TiSrTeO6(11-22) surface (P312), against: Si
functional: band alignment (HSE06, as a correction to r²SCAN+rVV10)
barrier for electrons from silicon by HSE06: 0.64 eV
barrier for holes from silicon by HSE06: 2.54 eV
limiting barrier from silicon by HSE06: 0.64 eV